ordered MgS$_{0.5}$Te$_{0.5}$ in P3m1 by PET-MAD-S 1.6 (machine-learned potential) → average volume per atom 27.8 Å3/atom
BiInSe3 in R3m, at 3 GPa by rVV10 (remark: without LO-TO splitting) → highest Γ-point phonon frequency 184 cm-1
CdZn$_{2}$Se$_{2}$Te in P3m1 by PET-OMat-S (machine-learned potential) → K$_{0}$ 45 GPa
LaYInCd in F-43m by SCAN+rVV10 → theoretical E$_{g}$ 0.00 eV